When the reaction Ge-Ge + NH3 → Ge-NH2 + H-Ge of one molecule with one Ge-Ge bond in amorphous GeSe (at one 2.5 Å bond picked for a low transition state and for a low product, with the attacked Ge bonded to 3 Se and 1 Ge, and the leaving Ge to 4 Ge at angles of 82°, 107° and 112° to the bond, with the molecule beside it, before it reacts) is calculated with r2SCAN+rVV10 (remark: a learned potential made the glass), the net charge on the attacked Ge by Bader partitioning is 0.94 e, the leaving Ge Bader charge is 0.06 e, the Bader charge of the nitrogen from the molecule is -1.28 e and the AIM charge on the hydrogen atom being transferred is 0.44 e.